[r2SCAN] GdAu3Al7 [R-3c]: unscreened plasma frequency = 3.34 eV, RMS Fermi velocity = 6.48 ×10⁵ m/s, ρ·λ = 30.4 ×10⁻¹⁶ Ω m², smallest intraband plasma frequency = 2.19 eV, maximum plasma energy ħω_p = 3.79 eV, resistivity × MFP along the best axis = 24.4 ×10⁻¹⁶ Ω m²